Crystal & Symmetry & Case & Method & Remark & Mean nearest-neighbour distance [angstrom] & z$_{max}$ − z$_{min}$ of the slab's atomic positions [angstrom] & Shortest interatomic distance d$_{min}$ [angstrom] \\
\hline
Al$_{2}$Sr$_{3}$Si$_{2}$ & Immm & (010) surface, film 11.9 angstroms in thickness & r²SCAN & - & 2.836 & 10.09 & 2.475 \\
ZnNiIrSr & R3m & (11$\bar{2}$0) surface, film 4.2 angstroms in thickness & r²SCAN & - & 2.489 & 2.675 & 2.274 \\
Sc3AgAl3Ge2 & P-62m & (10-10) surface, 11.7 Å film & r²SCAN & - & 2.667 & 10.43 & 2.582 \\
VRb$_{2}$Cl$_{3}$F & Immm & (100) surface, film 6.3 angstroms in thickness & HSE & not the ground state & 2.595 & 4.663 & 2.011 \\
ZnCu$_{2}$O$_{3}$ & Pmmn & (100) surface, film 3.9 angstroms in thickness & r²SCAN & - & 1.861 & 2.173 & 1.825 \\
CrNb$_{4}$Si$_{3}$ & I4/mcm & (101) surface, film 8.8 angstroms in thickness & GGA-PBEsol & - & 2.487 & 7.408 & 2.134 \\
tetragonal Cu2PrGe2 & #139 & (100)-oriented surface, 4.1 Å film & GGA-PBEsol & - & 2.514 & 2.393 & 2.395 \\
Hf2AlSi2 & Immm & (100) surface, 5.7 Å film & r²SCAN & - & 2.589 & 4.208 & 2.388 \\
MnPd4Cu4 & I4/mmm & (110) surface, 11.1 Å film & GGA-PBEsol & - & 2.534 & 9.126 & 2.514 \\
Ir$_{2}$Sc$_{4}$Si & R$\bar{3}$m & (10$\bar{1}$1) surface, film 15.4 angstroms in thickness & r²SCAN & - & 2.670 & 14.57 & 2.521 \\
NiCo$_{5}$Rh & R3m & (11$\bar{2}$0) surface, film 5.0 angstroms in thickness & GGA-PBEsol & - & 2.366 & 3.974 & 2.334 \\
ZnCuMg$_{4}$ & I422 & (100) surface, film 16.4 angstroms in thickness & r²SCAN & - & 2.682 & 15.01 & 2.576 \\